First-principles data

According to DFT (r2SCAN), LiSr2Zn2As3 (No. 194) has a r2SCAN-calculated ε_inf of 9.76.

At the DFT (r2SCAN) level, Ba2AlTaO6 (P-3m1) shows a ΔHf of -3.30 eV per atom.

At the the study of adsorption in HSE06 (starting from r2SCAN's structures) level, a (11-20)-oriented Sr4PbO6 surface (No. 167) (slab: large) shows a hydrogen adsorption energy calculated with the HSE06 hybrid functional of -0.87 eV.

At the hybrid DFT (HSE06) level, KAg3Zn2Cl8 (P-43m) shows a calculated minimum direct band gap of 3.70 eV.